Task: estimate the DFT (LDA) result for ordered Mg0.5Hg0.5Te (Pmn21) (remark: doubtful: it includes the strain energy of another functional's geometry).
Answer: formation enthalpy -0.48 eV per atom

Task: estimate the DFT (LDA) result for CrIrAl2 (Fm-3m) (remark: doubtful: it includes the strain energy of another functional's geometry).
Answer: formation enthalpy -0.48 eV per atom

Task: estimate the MS-B86bl result for Pd8Zn3 (C2/m) (remark: doubtful: it includes the strain energy of another functional's geometry).
Answer: formation enthalpy -0.34 eV per atom

Q: What does DFT-PBEsol give for SmTl (Pm-3m)?
A: The formation enthalpy is -0.47 eV per atom.

Q: What does r2SCAN+SOC give for La3Ag2Zn (P4/mmm)?
A: The formation enthalpy is -0.30 eV per atom.

Q: What does PET-OMAD-S (machine-learned potential) give for BaZn2Si2 (I4/mmm)?
A: The formation enthalpy is -0.35 eV per atom.

Q: What does PET-OMat-S (machine-learned potential) give for BaCu2Se2 (Pnma)?
A: The formation enthalpy is -0.88 eV per atom.

Q: What does optB88-vdW give for CaCu2Pd2Zn2 (Imm2) (remark: doubtful: it includes the strain energy of another functional's geometry)?
A: The formation enthalpy is -0.41 eV per atom.

Task: estimate the SevenNet-0 (machine-learned potential) result for ZrHf3TaCo (Imm2).
Answer: formation enthalpy -0.09 eV per atom

Q: What does PET-OMAD-S+D3(BJ) (machine-learned potential) give for AgAu3Al4S2Te6 (P1)?
A: The formation enthalpy is -0.25 eV per atom.

Task: estimate the DFT-PBEsol result for Ag2VPO6 (C2/m).
Answer: formation enthalpy -1.69 eV per atom

Q: What does PET-OMat-S (machine-learned potential) give for Cr3Rh4 (I4/mmm)?
A: The formation enthalpy is -0.04 eV per atom.